Simulation summary

## TiSi2O6 (space group C222), P2 ordering, 33% unlike pairs
LDA results
energy relative to the C222 order with 67% unlike pairs: 10.79 meV/atom